formula  space group  case  theory  remark  result
MnSe  I-4m2  -2% (110) biaxial strain  MACE-MPA-0 (machine-learned potential)  doubtful  highest Gamma-point phonon wavenumber of the calculated cell 184.0 cm⁻¹; strain energy 2.795 meV per atom; mean biaxial stress (tension positive) -0.833 GPa
Fe  I4/mmm  -2.4% (110) biaxial strain  PET-OMat-S (machine-learned potential)  -  highest Gamma-point phonon wavenumber of the calculated cell 295.0 cm⁻¹
H2CoO2  C2/m  -  rVV10  -  highest Gamma-point phonon wavenumber of the calculated cell 3573 cm⁻¹; largest local spin magnetic moment μ_spin 2.491 μ_B
AuGaTe2  I4/mcm  -  PET-MAD-S 1.6 (machine-learned potential)  -  highest Gamma-point phonon wavenumber of the calculated cell 137.3 cm⁻¹
Sn3SSeTe  C2  C2 order with 71% unlike pairs  PET-OMat-S (machine-learned potential)  -  highest Gamma-point phonon wavenumber of the calculated cell 171.4 cm⁻¹; relative energy E_rel (reference: Imm2 ordering) -3.276 meV per atom
CdO  -  sheet, +1.2% biaxial strain in its plane  PBE+D3(BJ)  doubtful: the cell's symmetry or starting geometry may have kept it from a lower structure  highest Gamma-point phonon wavenumber of the calculated cell 471.9 cm⁻¹; strain energy 6.595 meV per atom; average in-plane stress (tensile positive) 0.116 N/m
B2 MnZn  Pm-3m  +0.8% (001) biaxial strain  MACE-MPA-0 (machine-learned potential)  -  highest Gamma-point phonon wavenumber of the calculated cell 221.8 cm⁻¹; strain energy 0.081 meV per atom; mean biaxial stress (tension positive) 0.149 GPa
ZrSiO4  F-43m  -  PET-OMat-S (machine-learned potential)  -  highest Gamma-point phonon wavenumber of the calculated cell 1101 cm⁻¹